Computed values

r2SCAN predicts that a neutral Li-on-Zn antisite in LiZn2GaO4 (I-42m) (32-atom cell) has a mean outward relaxation of the nearest neighbours around the defect of 0.009 Å and a largest host-atom relaxation distance of 0.042 Å. HSE06 predicts that Pd replacing Au in rhombohedral Mg4AuZn3 (R-3m, no. 166) (substituted fraction x = 1/4) has an electronic density of states near the Fermi level (within about 0.4 eV) of 0.271 states/eV per atom. r2SCAN gives the (110) surface plane of tetragonal Ta2VFe (P4/mmm, no. 123) (6.5 Å thin film) an electronic density of states near the Fermi level (within about 0.2 eV) of 0.881 states/eV per atom, a spin polarization ratio near the Fermi energy of -22.31 % and a maximum atom-resolved spin moment of 1.756 μB. PET-MAD-S 1.6 (machine-learned potential) predicts that monoclinic Cs6RbKAu4P4 (Cm, no. 8) has an average volume per atom of 33.9 Å³ per atom. PBEsol gives orthorhombic RhPd5Au3 (Imm2, no. 44) a net magnetic moment μ of 0.12 Bohr magnetons per atom. HSE06 gives Cd substituting for Al in CaCu2AlS4 (I-42m) (1 in 4) (remark: doubtful: it includes the strain energy of another functional's geometry) a substitutional energy of 2.82 eV. SevenNet-0 (machine-learned potential) gives the (110) surface plane of orthorhombic LaYNi2Ge4 (Amm2, no. 38) (4.4 Å thin film) an E_surf of 1.00 J m⁻². BEEF-vdW gives trigonal CoAu3Al6 (P3m1, no. 156) an electronic density of states near the Fermi level (within about 0.4 eV) of 0.271 states/eV per atom. HSE06 predicts that hexagonal MgFe6P4 (P-6m2, no. 187) (remark: doubtful: the average over energy may be far from the value at the Fermi level itself, and can even change the other way) has an electronic density of states near the Fermi level (within about 0.4 eV) of 0.317 states/eV per atom. SCAN gives Cd replacing In in cubic Y3InO (Pm-3m, no. 221) (substituted fraction x = 1/8) an electronic density of states near the Fermi level (within about 0.4 eV) of 0.560 states/eV per atom. HSE06 predicts that Zr2Si (P-62m) has an elastic stiffness c33 of 198.9 GPa, an elastic stiffness c44 of 98.48 GPa, a Voigt-Reuss-Hill Poisson ratio ν_VRH of 0.242, a polycrystalline longitudinal elastic wave velocity vl of 6.481 km/s, an aggregate shear-wave velocity VS of 3.781 km/s and a Debye temperature ΘD from the average sound velocity of 462.7 K. HISS predicts that a neutral Te-on-Ag antisite defect (site 1 of 3) in monoclinic Ag5BiTe6 (C2/m, no. 12) (36-site supercell) has an electronic density of states near the Fermi level (within about 0.4 eV) of 0.450 states/eV per atom.